DFT results

crystal	space group	case	theory	computed E_gap [eV]
O₄SrW	P2/c	-	r2SCAN	3.7
Br₃NaSn	Cmc2₁	(010) plane strained biaxially by +0.5%	HSE06	3.0